DFT results

crystal, space group, functional, density [g/cm³], mean distance to the nearest neighbour [Å], lattice constant a [Å], lattice constant c [Å], mean distance from the Pb site to its 3 nearest neighbours [Å]
lead manganese telluride Pb2MnTe4, No. 166, r²SCAN+rVV10, 7.338, 2.925, 4.216, 43.22, 2.994